DFT results

We ran HSE06 on r2SCAN geometries on an O vacancy (charge +1; the missing O was bonded to 2 In, 1 Ga and 1 Zn; nearest metals In at 2.1 Å, In at 2.2 Å, Ga at 2.4 Å, Zn at 2.5 Å and In at 3.2 Å) in amorphous InGaZnO4 (remark: not checked against measurements; a learned potential made the glass; this form is never the stable one in HSE06) and found that its rms width of the whole ESR spectrum from In, Ga and H hyperfine coupling is 310.4 mT, its square root of the second central moment of the full EPR spectrum due to In, Ga and H hyperfine interactions without the nucleus contributing most is 146.1 mT and its spin participation ratio (as a fraction of a cell of about 170 atoms) is 0.053.